## β-Ga2O3, pair made of chlorine incorporated on the oxygen sublattice and zinc incorporated on the gallium sublattice (Cl_{O}–Zn_{Ga}), charge 0, on the O site with 3 Ga at 1.84 to 1.94 Å and the Ga site with 4 O at 1.84 to 1.87 Å, atom: Zn with 3 O at 1.86 to 1.89 Å and 1 Cl at 2.35 Å, part of the defect
r²SCAN ΔSCF results
remark: such values missed their lab check, which had only other elements
Zn 2p core-level shift with respect to Zn_Ga in the -1 charge state: 0.99 eV
initial-state Zn 2p binding-energy shift with respect to the Zn_Ga defect with charge -1: 1.49 eV
Zn 2p XPS shift due to final-state effects (referenced to zinc substituting for gallium in the -1 charge state): -0.50 eV

## amorphous indium zinc oxide with an atomic In:Zn ratio of 1:5, Zn atom (neighbours O at 1.98, 1.99 and 2.01 Å; H at 1.66 Å; nearest metal Zn at 2.69 Å; 1.66 Å from the defect) at an O vacancy holding two H (charge +2; as one H on metal and a hydroxyl; the missing O was bonded to 4 Zn; nearest metals Zn at 1.9 Å, Zn at 2.0 Å, Zn at 2.2 Å, Zn at 2.4 Å and Zn at 2.7 Å)
HSE06 ΔSCF on r²SCAN geometries results
remark: not checked against measurements; a learned potential made the glass; without the cell's charged background, about 0.2 eV higher per unit of positive charge
Zn 2p core-level binding energy shift relative to the Zn average in the defect-free film: 0.37 eV

## amorphous Al2O3 on an amorphous InGaZn4O7 substrate, Zn atom (bonded to 3 O at 1.94 to 2.05 Å and 1 N at 2.21 Å; bonded to the added N; 0.3 Å into the amorphous InGaZn4O7 from the interface) at an O vacancy with 2 N in place of 2 O beside it (charge +5; spin moment 1 μB; 0.9 Å into the amorphous Al2O3 from the interface) in a stack
HSE06 ΔSCF results
remark: atoms' shifts narrowly missed their lab check; one small model of the interface; the mean of any spin-split line; includes a wider rearrangement of the stack; atoms move off their sites
Zn 2p core-level shift relative to the same atom in the defect-free structure: 1.49 eV

## amorphous In-Ga-Zn oxide (In:Ga:Zn = 1:1:2), Zn atom (neighbours O at 1.97, 1.99 and 2.01 Å; H at 1.70 Å; nearest metal Zn at 2.60 Å; 1.7 Å from the defect) at an O vacancy with one H 4.8 Å away (charge -1; as H on metal; the missing O was bonded to 1 In and 2 Zn; the metals nearest to the vacant site are In at 1.4 Å, Zn at 2.0 Å, Zn at 2.5 Å, Zn at 3.1 Å and Zn at 3.3 Å)
HSE06 ΔSCF on r²SCAN geometries results
remark: not checked against measurements; a learned potential made the glass; metals trap two of the electrons, and in HSE06 such forms are almost never as stable as charge +1; without the cell's charged background, about 0.2 eV higher per unit of positive charge
Zn 2p core-level binding energy shift relative to the Zn average in the defect-free film: -0.01 eV

## amorphous indium zinc oxide with an atomic In:Zn ratio of 2:1, Zn atom (neighbours O at 1.83, 1.85 and 2.01 Å; nearest metal In at 2.82 Å; 3.11 Å from the defect) at interstitial H (charge +1; as a hydroxyl; nearest metals Zn at 2.5 Å, In at 2.6 Å, In at 2.7 Å, In at 3.1 Å and Zn at 3.1 Å)
LAK ΔSCF on r²SCAN geometries results
remark: not checked against measurements; a learned potential made the glass; includes a lasting rearrangement of the glass; without the cell's charged background, about 0.2 eV higher per unit of positive charge
Zn 2p core-level binding energy shift relative to the Zn average in the defect-free film: 0.74 eV

## amorphous Al2O3 on an amorphous InGa3Zn2O8 substrate, Zn atom (bonded to 3 O at 1.98 to 2.23 Å and 1 Ga at 2.56 Å; 1.5 Å from the defect's centre; 6.5 Å into the amorphous InGa3Zn2O8 from the interface) at an O vacancy (charge 0; 6.5 Å into the amorphous InGa3Zn2O8 from the interface) in a stack
HSE06 ΔSCF results
remark: atoms' shifts narrowly missed their lab check; one small model of the interface
Zn 2p binding energy shift relative to the average inside the defect-free amorphous InGa3Zn2O8: 0.06 eV

## amorphous InGaZnO4 of low density (5.53 g/cm³), Zn atom (neighbours O at 1.87 and 1.98 Å; H at 1.59 Å; nearest metal Zn at 2.64 Å; 1.59 Å from the defect) at an O vacancy holding one H (charge -1; as H on metal; the missing O was bonded to 1 Ga and 2 Zn; nearest metals Zn at 1.2 Å, Zn at 1.8 Å, Ga at 1.9 Å, Zn at 3.3 Å and Ga at 3.8 Å)
HSE06 ΔSCF on r²SCAN geometries results
remark: not checked against measurements; a learned potential made the glass; it may ionize in a larger cell; metals trap two of the electrons, and in HSE06 such forms are almost never as stable as charge +1; without the cell's charged background, about 0.2 eV higher per unit of positive charge
Zn 2p core-level binding energy shift relative to the Zn average in the defect-free film: 0.16 eV

## amorphous HfO2 on an amorphous In3GaZn2O8 substrate, Zn atom (bonded to 3 O at 1.82 to 1.93 Å; 3.4 Å from the defect's centre; 1.6 Å into the amorphous In3GaZn2O8 from the interface) at an O vacancy with 2 Al in place of 2 Hf beside it (charge 0; 1.1 Å into the amorphous HfO2 from the interface) in a stack
PBEsol ΔSCF on HSE06 geometries results
remark: atoms' shifts narrowly missed their lab check; one small model of the interface; includes a wider rearrangement of the stack; atoms move off their sites
Zn 2p binding energy shift relative to the average inside the defect-free amorphous In3GaZn2O8: 0.72 eV
initial-state (IS) core-level shift ΔE_IS of Zn 2p, with the mean binding energy inside the defect-free amorphous In3GaZn2O8 taken as zero: 0.81 eV
final-state contribution to the Zn 2p core-level shift relative to the mean line inside defect-free amorphous In3GaZn2O8: -0.09 eV